H/Si(100)-(2×1) at one H per dimer atom, reaction Si-H* + Ru(chd)(CO)3 → Si-Ru(CO)3(chd·H)* (Ru(chd)(CO)3 = tricarbonyl(1,3-cyclohexadiene)ruthenium), slab cell with a surface area of 1.18 nm² | rev-vdW-DF2//r²SCAN+rVV10 (remark: r2SCAN+rVV10 missed its lab check on barriers; the saddle may be that of another motion) | transition-state energy relative to the adsorbed state 1.21 eV | transition-state energy referenced to the reactants at infinite separation 0.74 eV